compound & space group & theory & result \\
\hline
Zn2PtMn & I4/mmm & r²SCAN & V/N 14 Å3/atom \\
NiVAs & Pnma & r²SCAN & absolute value of the nuclear quadrupole coupling constant of nickel 5.52 MHz; Ni NQR frequency ν_NQR (highest line) 2.90 MHz; V_zz at the As nucleus 3.90 ×10²¹ V/m²; EFG asymmetry parameter η at the As site 0.82; absolute value of the nuclear quadrupole coupling constant of arsenic 29.4 MHz; As NQR frequency ν_NQR (highest line) 16.2 MHz \\
AlMo14W & P4/mmm & r²SCAN & tungsten 5d occupation number per atom 4.8; barycentre of the filled part of the W 5d band referenced to the Fermi energy -2.94 eV; molybdenum 4d occupation number per atom 5.2; barycentre of the filled part of the Mo 4d band referenced to the Fermi energy -2.77 eV; aluminum 3p occupation number per atom 2.3; barycentre of the filled part of the Al 3p band referenced to the Fermi energy -3.18 eV \\
ordered Li2Se0.8S0.2 & R-3m & r²SCAN & E_above_hull 4 meV per atom; E_coh per atom 3.36 eV/atom; calculated density 2.66 g/cm^3 \\
BiMg5 & Cmmm & r²SCAN & formation energy -0.1 eV/atom \\
Na2CuHgF6 & P21/c & r²SCAN+U & maximum spin moment within an atomic sphere 0.79 μ_B; ΔE (lowest non-altermagnetic order minus lowest altermagnetic order) -0.6 meV per magnetic atom \\
Y4GeBiSe2 & P2/m & r²SCAN+rVV10 & density of states at the Fermi level with spin-orbit coupling 0.25 per eV per atom \\
In6LaSr & Pmm2 & r²SCAN & g(E_F) 0.41 per eV per atom \\
Na2AcTcN4 & Pmn21 & r²SCAN & splitting of the top two valence bands 0.00 eV \\
C8H16F4O2Te & P-1 & HSE06 & calculated bandgap energy 5.8 eV \\
LiWSbO6 & Pbcn & r²SCAN & pressure derivative of the band gap 35.6 meV/GPa; calculated V(dE_g/dV) -3.18 eV; calculated dE_g^dir/d ln V -3.18 eV; bulk modulus B 89.2 GPa \\
MoRh2Zn & P4/mmm & r²SCAN & reflectance at 450 nm 61 %; reflectance at 550 nm 63 %; reflectance at 633 nm 59 %; reflectance at 650 nm 61 % \\
SrZnSbF & P4/nmm & r²SCAN & average Bader charge of Sr 1.61 e; average Bader charge of Zn 0.36 e; average Bader charge of Sb -1.08 e; average Bader charge of F -0.88 e \\
LaRhSn3 & P2/m & r²SCAN & lanthanum 5d occupation number per atom 2.1; barycentre of the filled part of the La 5d band referenced to the Fermi energy -2.08 eV; lanthanum 4f occupation number per atom 0.1; barycentre of the filled part of the La 4f band referenced to the Fermi energy -1.48 eV; rhodium 4d occupation number per atom 8.5; barycentre of the filled part of the Rh 4d band referenced to the Fermi energy -2.38 eV \\
PuSn3 & Pm-3m & r²SCAN & average Bader charge of Pu 1.12 e; average Bader charge of Sn -0.37 e \\
BaMgIn & C2/m & r²SCAN & closest In–In contact distance 2.95 Å; NN Mg–In separation 3.05 Å; NN Ba–Mg separation 3.60 Å \\